Formula; Symmetry; Theory; Volume per atom [Å³/atom]
BaCu2Si; P63/mmc; OFR2; 20.7